Relaxed structures from a DFT study of Sb substituting for Si at the coincidence interface of C54 TiSi2(001) with Ta-terminated WC-type TaN(0001)

They can include metastable forms and reference structures, such as a clean host or a free molecule. Learned potentials proposed many of the starting structures, and made any amorphous part.

A slab (N57SbSi83Ta76Ti42), relaxed in r2SCAN with the first 59 atoms held:
259
Lattice="11.873 4.1324 0 2.3153 12.3972 0 0 0 34.83" pbc="T T F"
N 11.844 4.145 13.745
N 8.96 4.377 13.738
N 6.085 4.59 13.733
N 10.556 6.762 13.746
N 7.686 6.989 13.722
N 4.837 7.207 13.717
N 1.982 7.398 13.747
N 12.201 9.172 13.735
N 6.466 9.595 13.705
N 3.54 9.807 13.711
N 9.671 14.342 13.713
N 4.454 2.196 13.775
N 1.575 2.393 13.783
N 3.201 4.788 13.755
N 9.325 9.377 13.777
N 10.945 11.767 13.788
N 8.063 11.978 13.762
N 5.159 12.203 13.761
N 12.563 14.166 13.763
Ta 7.452 3.585 15.12
Ta 4.952 8.907 15.101
Ta 4.6 3.892 15.247
Ta 1.677 4.059 15.21
Ta 11.893 5.793 15.221
Ta 8.993 6.063 15.205
Ta 6.201 6.26 15.228
Ta 3.402 6.442 15.21
Ta 10.73 8.451 15.205
Ta 7.803 8.623 15.22
Ta 2.095 9.028 15.248
Ta 12.369 10.837 15.216
Ta 6.556 11.261 15.179
Ta 3.634 11.432 15.209
Ta 11.091 13.462 15.218
Ta 8.157 13.649 15.183
Ta 2.965 1.464 15.34
Ta 9.436 11.041 15.331
Ta 12.641 15.888 15.252
Si 10.111 5.504 17.448
Si 2.297 7.098 17.423
Si 11.968 9.564 17.449
Si 7.32 9.838 17.435
Si 5.025 10.939 17.399
Si 9.688 13.972 17.405
Si 5.088 2.686 17.46
Si 5.08 5.472 17.479
Si 7.348 7.04 17.46
Si 12.4 7.008 17.458
Ti 7.539 4.386 17.619
Ti 4.884 8.118 17.614
Si 2.646 9.87 17.597
Si 12.076 15.005 17.581
Ti 2.792 4.176 17.679
Ti 9.619 8.371 17.657
Ti 11.904 12.332 17.666
Ti 2.766 12.532 17.655
Ti 7.364 12.45 17.655
Si 2.771 1.491 17.88
Si 9.625 11.016 17.877
Ta 2.973 1.469 6.51
Ta 7.47 3.642 6.503
Ta 4.588 3.86 6.507
Ta 1.707 4.078 6.51
Ta 11.966 5.819 6.509
Ta 9.086 6.036 6.504
Ta 6.204 6.253 6.501
Ta 3.323 6.47 6.504
Ta 10.701 8.429 6.508
Ta 7.821 8.647 6.503
Ta 4.939 8.864 6.5
Ta 2.058 9.081 6.504
Ta 12.316 10.82 6.508
Ta 9.436 11.039 6.509
Ta 6.555 11.258 6.506
Ta 3.674 11.475 6.506
Ta 11.05 13.43 6.507
Ta 8.169 13.648 6.508
Ta 12.666 15.823 6.506
N 4.471 2.192 7.983
N 1.591 2.411 7.985
N 11.849 4.152 7.981
N 8.969 4.368 7.977
N 6.086 4.585 7.976
N 3.206 4.802 7.981
N 10.585 6.762 7.981
N 7.704 6.979 7.975
N 4.822 7.195 7.974
N 1.941 7.413 7.979
N 12.2 9.153 7.983
N 9.32 9.373 7.981
N 6.439 9.59 7.975
N 3.556 9.807 7.976
N 10.934 11.763 7.983
N 8.055 11.981 7.982
N 5.172 12.2 7.981
N 12.549 14.155 7.979
N 9.668 14.371 7.98
Ta 2.971 1.469 9.411
Ta 7.468 3.642 9.397
Ta 4.586 3.859 9.404
Ta 1.707 4.077 9.408
Ta 11.964 5.819 9.407
Ta 9.084 6.036 9.399
Ta 6.204 6.253 9.395
Ta 3.322 6.469 9.399
Ta 10.7 8.429 9.405
Ta 7.821 8.647 9.398
Ta 4.939 8.864 9.392
Ta 2.058 9.08 9.4
Ta 12.316 10.82 9.406
Ta 9.436 11.039 9.409
Ta 6.554 11.258 9.401
Ta 3.672 11.475 9.401
Ta 11.05 13.429 9.404
Ta 8.168 13.647 9.404
Ta 12.665 15.823 9.402
N 4.823 7.195 10.845
N 6.442 9.592 10.847
N 3.555 9.808 10.849
N 4.466 2.191 10.867
N 1.59 2.409 10.869
N 11.846 4.152 10.86
N 8.968 4.368 10.852
N 6.084 4.584 10.852
N 3.205 4.799 10.859
N 10.582 6.762 10.859
N 7.703 6.98 10.851
N 1.944 7.412 10.858
N 12.2 9.154 10.862
N 9.322 9.376 10.861
N 10.935 11.761 10.864
N 8.057 11.98 10.861
N 5.171 12.204 10.863
N 12.551 14.155 10.859
N 9.668 14.368 10.854
Ta 2.965 1.468 12.335
Ta 7.467 3.639 12.291
Ta 4.583 3.855 12.313
Ta 1.704 4.075 12.317
Ta 11.957 5.819 12.316
Ta 9.082 6.037 12.303
Ta 6.2 6.252 12.294
Ta 3.327 6.464 12.304
Ta 10.699 8.433 12.312
Ta 7.825 8.654 12.299
Ta 4.942 8.866 12.281
Ta 2.059 9.081 12.308
Ta 12.321 10.821 12.314
Ta 9.443 11.039 12.332
Ta 6.557 11.261 12.303
Ta 3.67 11.477 12.304
Ta 11.054 13.424 12.311
Ta 8.168 13.643 12.307
Ta 12.662 15.821 12.311
Ti 3.795 6.253 19.617
Ti 8.616 6.255 19.618
Si 8.681 3.507 19.705
Si 6.187 4.847 19.684
Si 10.972 4.837 19.723
Si 1.406 4.882 19.701
Si 11.001 7.63 19.682
Si 6.231 7.657 19.688
Si 3.723 8.989 19.706
Ti 6.154 10.377 19.694
Si 13.296 11.803 19.731
Ti 8.563 14.519 19.71
Ti 1.462 2.149 19.802
Si 3.918 3.482 19.776
Si 8.49 9.028 19.771
Ti 10.944 10.358 19.805
Si 3.853 11.779 19.789
Si 8.531 11.79 19.831
Si 6.195 13.105 19.827
Si 10.863 13.119 19.809
Ti 13.298 14.517 19.783
Si 6.275 3.53 21.848
Si 3.785 4.884 21.835
Si 8.563 4.874 21.828
Ti 6.199 6.25 21.828
Si 3.846 7.627 21.83
Si 8.617 7.628 21.834
Si 6.132 8.971 21.842
Si 1.451 0.723 21.888
Ti 3.849 2.13 21.903
Si 1.502 3.548 21.9
Ti 1.427 6.257 21.885
Ti 10.972 6.253 21.863
Si 10.897 8.96 21.909
Ti 3.793 10.362 21.877
Ti 8.557 10.369 21.915
Si 6.196 11.741 21.887
Si 10.955 11.779 21.915
Si 13.26 13.124 21.901
Si 8.529 13.152 21.906
Ti 10.931 14.538 21.888
Si 13.32 15.913 21.895
Si 7.431 5.583 23.949
Si 0.314 1.429 23.995
Si 2.612 2.803 24.02
Si 7.374 2.785 23.993
Ti 5.027 4.196 23.971
Ti 9.763 4.183 24.014
Si 2.675 5.564 24
Si 4.972 6.923 23.968
Si 9.736 6.944 24.001
Ti 2.631 8.31 23.997
Ti 7.384 8.322 23.97
Ti 12.144 8.318 24.023
Si 5.026 9.689 23.983
Si 2.57 11.06 24.001
Si 7.333 11.065 23.989
Ti 9.731 12.436 24.036
Ti 4.988 12.451 23.991
Si 7.376 13.845 23.99
Si 9.804 9.71 24.051
Si 12.09 11.076 24.053
Si 12.142 13.841 24.051
Si 2.738 1.422 26.133
Si 5.05 2.782 26.103
Ti 7.397 4.218 26.095
Si 5.077 5.574 26.109
Si 9.827 5.588 26.139
Si 2.604 6.924 26.114
Si 7.363 6.93 26.094
Si 12.184 6.894 26.12
Ti 4.979 8.309 26.146
Si 2.599 9.713 26.124
Si 7.358 9.725 26.094
Si 4.963 11.056 26.103
Ti 7.371 12.456 26.1
Si 9.763 13.88 26.12
Ti 2.678 4.183 26.197
Ti 9.779 8.305 26.202
Si 12.146 9.702 26.158
Si 9.671 11.074 26.242
Ti 2.603 12.446 26.159
Si 12.024 15.203 26.212
Ti 12.092 12.456 26.255
Ti 1.561 2.074 28.249
Si 4.058 3.443 28.241
Ti 3.868 6.243 28.222
Ti 8.629 6.377 28.24
Si 6.323 7.617 28.209
Si 3.706 9.116 28.249
Si 8.385 9.154 28.221
Si 3.934 11.749 28.215
Ti 8.618 14.541 28.245
Si 10.805 4.843 28.301
Si 1.309 4.878 28.27
Si 6.227 4.939 28.284
Si 11.176 7.417 28.261
Si 1.659 7.568 28.278
Ti 10.861 10.186 28.285
Ti 6.129 10.358 28.259
Si 6.196 13.101 28.272
Ti 13.323 14.592 28.272
Si 8.416 3.785 28.422
Si 8.373 11.862 28.377
Sb 11.172 12.847 29.055
